Relaxed structures from a DFT study of Al(C2H5)3 adsorbed on Al-terminated θ-CuAl2(001) precovered with 1.1 iPr-amd per nm²

They can include metastable forms and reference structures, such as a clean host or a free molecule. Learned potentials proposed many of the starting structures, and made any amorphous part.

A slab (Al81C22Cu30H49N4), relaxed in rev-vdW-DF2 with the first 60 atoms held:
186
Lattice="13.5152 0 0 0 13.5152 0 0 0 32.5" pbc="T T F"
Al 2.275 0.068 6
Al 5.474 0.428 6
Al 13.447 2.275 6
Al 3.131 2.635 6
Al 7.681 2.771 6
Al 10.88 3.131 6
Al 5.338 4.978 6
Al 8.537 5.338 6
Al 13.087 5.474 6
Al 2.771 5.834 6
Al 10.744 7.681 6
Al 0.428 8.041 6
Al 4.978 8.177 6
Al 8.177 8.537 6
Al 2.635 10.384 6
Al 5.834 10.744 6
Al 10.384 10.88 6
Al 0.068 11.24 6
Al 8.041 13.087 6
Al 11.24 13.447 6
Cu 0 0 7.218
Cu 9.461 1.352 7.218
Cu 5.406 2.703 7.218
Cu 1.352 4.055 7.218
Cu 10.812 5.406 7.218
Cu 6.758 6.758 7.218
Cu 2.703 8.109 7.218
Cu 12.164 9.461 7.218
Cu 8.109 10.812 7.218
Cu 4.055 12.164 7.218
Al 3.987 0.924 8.435
Al 7.186 1.284 8.435
Al 11.736 1.419 8.435
Al 1.419 1.779 8.435
Al 9.393 3.627 8.435
Al 12.591 3.987 8.435
Al 3.627 4.122 8.435
Al 6.826 4.482 8.435
Al 1.284 6.33 8.435
Al 4.482 6.69 8.435
Al 9.033 6.826 8.435
Al 12.232 7.186 8.435
Al 6.69 9.033 8.435
Al 9.889 9.393 8.435
Al 0.924 9.529 8.435
Al 4.122 9.889 8.435
Al 12.096 11.736 8.435
Al 1.779 12.096 8.435
Al 6.33 12.232 8.435
Al 9.529 12.591 8.435
Cu 0 0 9.653
Cu 9.461 1.352 9.653
Cu 5.406 2.703 9.653
Cu 1.352 4.055 9.653
Cu 10.812 5.406 9.653
Cu 6.758 6.758 9.653
Cu 2.703 8.109 9.653
Cu 12.164 9.461 9.653
Cu 8.109 10.812 9.653
Cu 4.055 12.164 9.653
Al 5.508 0.426 10.778
Al 3.111 2.586 10.779
Al 7.681 2.752 10.839
Al 10.923 3.103 10.774
Al 5.305 4.984 10.805
Al 8.531 5.307 10.785
Al 13.113 5.515 10.804
Al 2.77 5.824 10.822
Al 10.732 7.705 10.807
Al 4.979 8.209 10.81
Al 8.19 8.546 10.81
Al 2.591 10.413 10.764
Al 5.833 10.75 10.812
Al 10.381 10.922 10.78
Al 0.056 11.271 10.826
Al 8.043 13.1 10.839
Al 11.221 13.442 10.776
Al 2.25 0.065 10.85
Al 13.472 2.25 10.86
Al 0.432 8.081 10.867
Cu 13.505 0.001 12.141
Cu 9.422 1.355 12.11
Cu 5.464 2.689 12.143
Cu 10.828 5.439 12.105
Cu 6.744 6.786 12.12
Cu 2.681 8.138 12.139
Cu 8.134 10.872 12.149
Cu 3.994 12.174 12.127
Cu 1.341 3.991 12.165
Cu 12.178 9.528 12.156
Al 3.892 0.999 12.979
Al 12.51 3.875 12.99
Al 6.934 4.503 13.003
Al 9.879 9.354 13.05
Al 1.028 9.874 13.019
Al 4.172 9.89 13.041
Al 11.769 11.871 13.018
Al 6.31 12.39 12.973
Al 11.667 1.372 13.107
Al 9.42 3.651 13.056
Al 3.638 4.111 13.072
Al 1.241 6.327 13.091
Al 4.439 6.625 13.067
Al 9.039 6.866 13.069
Al 12.286 7.212 13.079
Al 6.664 9.081 13.081
Al 7.245 1.381 13.361
Al 1.328 1.761 13.382
Al 1.82 12.441 13.451
Al 9.23 12.805 13.457
H 6.411 3.123 15.111
H 0.193 3.349 15.144
H 2.796 11.025 15.208
H 9.63 11.116 15.188
N 7.444 1.377 15.311
N 1.14 1.555 15.328
N 1.972 12.886 15.354
N 8.732 12.943 15.355
H 4.632 12.517 15.783
H 2.443 3.88 15.9
C 8.007 0.362 15.992
C 1.557 0.473 16.005
C 6.74 2.509 15.974
C 0.584 2.762 15.999
C 2.624 11.735 16.042
C 9.258 11.725 16.038
H 4.807 1.507 16.058
H 7.306 10.768 16.093
H 8.552 3.685 16.171
H 11.254 12.538 16.277
H 12.204 1.777 16.418
C 1.64 3.678 16.627
H 0.729 10.818 16.582
C 4.031 12.035 16.572
C 5.428 2.162 16.691
C 8.216 10.824 16.711
C 7.663 3.437 16.771
H 8.627 9.806 16.788
H 4.525 11.087 16.838
C 12.869 2.522 16.883
H 4.862 3.093 16.858
H 1.175 4.642 16.887
C 10.513 11.988 16.879
H 12.304 3.463 16.967
H 7.132 4.377 16.986
C 1.735 10.947 17.012
H 2.168 9.945 17.155
H 10.962 11.026 17.175
C 7.736 0.218 17.472
C 1.533 0.477 17.517
H 2.099 3.271 17.539
H 4.048 12.68 17.463
H 6.805 13.163 17.614
H 5.567 1.675 17.666
H 8.002 3.02 17.73
H 7.935 11.144 17.723
H 10.32 12.565 17.794
H 0.595 0.021 17.871
H 1.589 1.488 17.921
H 13.111 2.191 17.902
H 2.36 13.416 17.938
H 7.609 1.186 17.957
H 1.637 11.411 18.002
H 8.537 13.199 17.985
H 4.618 0.397 19.471
H 5.484 11.527 19.603
H 3.095 2.869 19.704
H 6.678 12.634 20.305
C 5.654 12.244 20.423
C 4.615 13.375 20.44
H 3.594 12.948 20.499
H 1.905 1.899 20.579
C 2.538 2.798 20.651
H 1.862 3.667 20.692
H 5.644 11.669 21.362
Al 4.765 1.224 21.865
C 3.488 2.73 21.859
H 4.068 3.669 21.935
H 7.142 0.939 22.709
H 2.905 2.701 22.798
C 6.181 1.099 23.234
H 6.5 3.226 23.675
H 6.031 0.159 23.799
C 6.302 2.283 24.206
H 5.375 2.434 24.78
H 7.115 2.146 24.937

A slab (Al81C22Cu30H49N4), relaxed in rev-vdW-DF2 with the first 60 atoms held:
186
Lattice="13.5152 0 0 0 13.5152 0 0 0 32.5" pbc="T T F"
Al 2.275 0.068 6
Al 5.474 0.428 6
Al 13.447 2.275 6
Al 3.131 2.635 6
Al 7.681 2.771 6
Al 10.88 3.131 6
Al 5.338 4.978 6
Al 8.537 5.338 6
Al 13.087 5.474 6
Al 2.771 5.834 6
Al 10.744 7.681 6
Al 0.428 8.041 6
Al 4.978 8.177 6
Al 8.177 8.537 6
Al 2.635 10.384 6
Al 5.834 10.744 6
Al 10.384 10.88 6
Al 0.068 11.24 6
Al 8.041 13.087 6
Al 11.24 13.447 6
Cu 0 0 7.218
Cu 9.461 1.352 7.218
Cu 5.406 2.703 7.218
Cu 1.352 4.055 7.218
Cu 10.812 5.406 7.218
Cu 6.758 6.758 7.218
Cu 2.703 8.109 7.218
Cu 12.164 9.461 7.218
Cu 8.109 10.812 7.218
Cu 4.055 12.164 7.218
Al 3.987 0.924 8.435
Al 7.186 1.284 8.435
Al 11.736 1.419 8.435
Al 1.419 1.779 8.435
Al 9.393 3.627 8.435
Al 12.591 3.987 8.435
Al 3.627 4.122 8.435
Al 6.826 4.482 8.435
Al 1.284 6.33 8.435
Al 4.482 6.69 8.435
Al 9.033 6.826 8.435
Al 12.232 7.186 8.435
Al 6.69 9.033 8.435
Al 9.889 9.393 8.435
Al 0.924 9.529 8.435
Al 4.122 9.889 8.435
Al 12.096 11.736 8.435
Al 1.779 12.096 8.435
Al 6.33 12.232 8.435
Al 9.529 12.591 8.435
Cu 0 0 9.653
Cu 9.461 1.352 9.653
Cu 5.406 2.703 9.653
Cu 1.352 4.055 9.653
Cu 10.812 5.406 9.653
Cu 6.758 6.758 9.653
Cu 2.703 8.109 9.653
Cu 12.164 9.461 9.653
Cu 8.109 10.812 9.653
Cu 4.055 12.164 9.653
Al 2.249 0.066 10.845
Al 5.509 0.426 10.782
Al 3.11 2.587 10.775
Al 7.679 2.746 10.84
Al 10.921 3.103 10.77
Al 5.308 4.98 10.807
Al 8.53 5.305 10.783
Al 13.112 5.515 10.802
Al 2.77 5.824 10.82
Al 10.732 7.706 10.806
Al 4.979 8.207 10.81
Al 8.186 8.546 10.809
Al 2.593 10.414 10.763
Al 5.834 10.75 10.811
Al 10.379 10.916 10.779
Al 0.054 11.27 10.826
Al 8.042 13.098 10.838
Al 11.219 13.437 10.772
Al 13.471 2.25 10.855
Al 0.432 8.083 10.866
Cu 13.501 0.001 12.137
Cu 9.423 1.35 12.109
Cu 5.463 2.687 12.147
Cu 10.826 5.439 12.103
Cu 6.743 6.782 12.122
Cu 2.683 8.138 12.139
Cu 8.13 10.87 12.147
Cu 3.995 12.176 12.127
Cu 1.337 3.992 12.162
Cu 12.177 9.525 12.158
Al 3.879 1.004 12.974
Al 12.509 3.879 12.989
Al 6.945 4.497 12.998
Al 9.873 9.354 13.049
Al 1.034 9.872 13.012
Al 4.175 9.892 13.042
Al 11.768 11.868 13.01
Al 6.308 12.385 12.977
Al 11.668 1.376 13.096
Al 9.429 3.645 13.057
Al 3.628 4.109 13.075
Al 1.24 6.327 13.087
Al 4.438 6.62 13.065
Al 9.038 6.865 13.067
Al 12.284 7.211 13.079
Al 6.666 9.079 13.079
Al 7.253 1.372 13.362
Al 1.315 1.764 13.379
Al 1.816 12.44 13.436
Al 9.232 12.794 13.451
H 6.426 3.117 15.109
H 0.234 3.382 15.145
H 2.82 11.041 15.193
H 9.64 11.108 15.188
N 7.466 1.376 15.31
N 1.11 1.549 15.323
N 1.945 12.88 15.339
N 8.75 12.939 15.351
H 4.599 12.554 15.84
C 8.038 0.368 15.991
C 1.501 0.454 15.994
C 6.763 2.509 15.972
C 0.57 2.762 15.999
H 2.466 3.816 15.976
C 2.601 11.734 16.032
C 9.286 11.729 16.038
H 4.831 1.513 16.054
H 7.339 10.765 16.129
H 8.585 3.67 16.165
H 11.287 12.543 16.229
H 12.119 1.882 16.303
H 0.715 10.754 16.483
C 3.981 12.064 16.611
C 5.457 2.155 16.695
C 1.641 3.623 16.679
C 8.253 10.838 16.739
C 12.815 2.553 16.833
C 7.686 3.447 16.759
H 8.67 9.823 16.833
H 4.895 3.084 16.883
H 7.162 4.397 16.944
H 4.485 11.129 16.902
C 10.559 11.997 16.851
H 12.308 3.524 16.952
H 1.204 4.595 16.957
C 1.698 10.906 16.955
H 2.155 9.915 17.1
H 11.014 11.036 17.142
C 7.801 0.246 17.479
C 1.403 0.42 17.502
H 3.953 12.719 17.495
H 2.068 3.173 17.588
H 5.601 1.651 17.66
H 8.006 3.053 17.734
H 7.98 11.177 17.746
H 6.874 13.193 17.652
H 12.998 2.149 17.837
H 10.389 12.579 17.769
H 0.451 13.463 17.793
H 7.684 1.222 17.95
H 1.431 1.417 17.938
H 1.545 11.351 17.947
H 2.211 13.351 17.946
H 8.615 13.238 17.982
H 1.543 2.531 20.185
H 12.857 3.827 20.343
H 0.165 1.426 20.35
C 0.728 2.226 20.86
C 13.355 3.42 21.244
H 11.62 6.49 21.216
H 3.197 4.591 21.632
H 1.205 1.772 21.742
H 12.516 3.078 21.88
Al 0.736 4.914 22.181
C 11.739 6.544 22.309
H 0.227 7.401 22.322
C 2.666 4.795 22.582
H 11.229 7.461 22.645
H 11.182 5.692 22.729
C 13.22 6.51 22.72
H 3.19 6.925 22.689
H 2.833 3.879 23.18
C 3.298 6.006 23.286
H 4.375 5.869 23.476
H 13.311 6.62 23.818
H 2.822 6.204 24.259

A slab (Al80C16Cu30H34N4), relaxed in rev-vdW-DF2 with the first 60 atoms held:
164
Lattice="13.5152 0 0 0 13.5152 0 0 0 27.5" pbc="T T F"
Al 2.275 0.068 6
Al 5.474 0.428 6
Al 13.447 2.275 6
Al 3.131 2.635 6
Al 7.681 2.771 6
Al 10.88 3.131 6
Al 5.338 4.978 6
Al 8.537 5.338 6
Al 13.087 5.474 6
Al 2.771 5.834 6
Al 10.744 7.681 6
Al 0.428 8.041 6
Al 4.978 8.177 6
Al 8.177 8.537 6
Al 2.635 10.384 6
Al 5.834 10.744 6
Al 10.384 10.88 6
Al 0.068 11.24 6
Al 8.041 13.087 6
Al 11.24 13.447 6
Cu 0 0 7.218
Cu 9.461 1.352 7.218
Cu 5.406 2.703 7.218
Cu 1.352 4.055 7.218
Cu 10.812 5.406 7.218
Cu 6.758 6.758 7.218
Cu 2.703 8.109 7.218
Cu 12.164 9.461 7.218
Cu 8.109 10.812 7.218
Cu 4.055 12.164 7.218
Al 3.987 0.924 8.435
Al 7.186 1.284 8.435
Al 11.736 1.419 8.435
Al 1.419 1.779 8.435
Al 9.393 3.627 8.435
Al 12.591 3.987 8.435
Al 3.627 4.122 8.435
Al 6.826 4.482 8.435
Al 1.284 6.33 8.435
Al 4.482 6.69 8.435
Al 9.033 6.826 8.435
Al 12.232 7.186 8.435
Al 6.69 9.033 8.435
Al 9.889 9.393 8.435
Al 0.924 9.529 8.435
Al 4.122 9.889 8.435
Al 12.096 11.736 8.435
Al 1.779 12.096 8.435
Al 6.33 12.232 8.435
Al 9.529 12.591 8.435
Cu 0 0 9.653
Cu 9.461 1.352 9.653
Cu 5.406 2.703 9.653
Cu 1.352 4.055 9.653
Cu 10.812 5.406 9.653
Cu 6.758 6.758 9.653
Cu 2.703 8.109 9.653
Cu 12.164 9.461 9.653
Cu 8.109 10.812 9.653
Cu 4.055 12.164 9.653
Al 5.498 0.413 10.805
Al 13.426 2.294 10.769
Al 3.116 2.594 10.78
Al 7.706 2.793 10.816
Al 10.902 3.149 10.779
Al 5.306 4.984 10.802
Al 8.535 5.334 10.807
Al 13.068 5.479 10.834
Al 2.758 5.829 10.805
Al 10.731 7.679 10.821
Al 0.404 8.007 10.773
Al 4.966 8.216 10.784
Al 8.168 8.537 10.823
Al 2.637 10.401 10.83
Al 5.803 10.743 10.775
Al 10.4 10.935 10.775
Al 0.116 11.239 10.764
Al 8.037 13.099 10.818
Al 2.261 0.032 10.865
Al 11.272 13.483 10.889
Cu 5.438 2.717 12.117
Cu 1.278 4.085 12.149
Cu 10.822 5.447 12.127
Cu 6.713 6.796 12.133
Cu 2.718 8.162 12.123
Cu 12.144 9.416 12.114
Cu 8.079 10.826 12.112
Cu 4.007 12.171 12.149
Cu 9.506 1.364 12.151
Cu 0.04 13.51 12.191
Al 1.519 1.797 13.007
Al 11.876 1.824 13.011
Al 1.15 6.451 12.965
Al 4.41 6.576 13.009
Al 6.391 9.159 12.979
Al 9.821 9.348 12.988
Al 0.92 9.698 12.956
Al 12.086 11.71 13.047
Al 4.002 0.957 13.068
Al 7.194 1.208 13.066
Al 9.405 3.656 13.098
Al 3.594 4.089 13.081
Al 6.906 4.495 13.063
Al 8.996 6.859 13.075
Al 6.302 12.239 13.096
Al 9.598 12.557 13.079
Al 12.106 7.244 13.344
Al 3.853 10.051 13.398
Al 12.619 4.43 13.503
Al 1.85 12.182 13.518
H 4.277 8.218 14.98
H 11.216 9.043 15.049
H 13.484 0.393 15.162
H 0.162 3.139 15.346
N 11.957 7.161 15.294
N 3.475 10.063 15.311
N 12.731 4.956 15.395
N 2.119 11.982 15.502
H 2.328 1.262 15.834
H 1.883 4.777 15.795
H 13.469 9.39 15.807
H 12.971 12.312 15.751
H 2.067 7.826 15.937
C 11.519 8.436 15.925
C 4.008 8.795 15.891
C 12.334 6.088 16.007
C 0.007 13.226 16.024
C 13.455 3.885 16.138
H 6.016 9.597 16.108
C 2.83 10.974 16.053
H 9.506 7.709 16.299
C 12.662 9.251 16.546
C 1.431 12.891 16.458
C 1.318 4.34 16.634
C 2.959 7.917 16.579
C 5.341 8.912 16.644
C 2.264 0.629 16.734
H 11.678 2.766 16.683
H 3.375 6.906 16.715
H 5.82 7.921 16.672
C 10.252 8.357 16.785
H 12.282 10.248 16.821
H 12.986 0.185 16.859
H 9.815 9.365 16.863
H 3.294 0.369 17.024
H 1.886 3.477 17.009
C 12.613 3.106 17.155
H 1.28 5.089 17.438
H 13.102 8.8 17.447
H 1.308 12.359 17.409
H 1.814 1.217 17.548
H 13.175 2.216 17.471
C 12.257 6.139 17.518
H 2.644 8.285 17.566
C 2.901 10.865 17.566
H 5.25 9.261 17.682
H 11.294 5.712 17.839
H 10.424 7.99 17.805
H 12.314 7.158 17.897
H 3.643 10.133 17.872
H 13.05 5.561 17.992
H 1.932 10.563 17.996
H 3.182 11.827 18.014
H 12.36 3.669 18.059
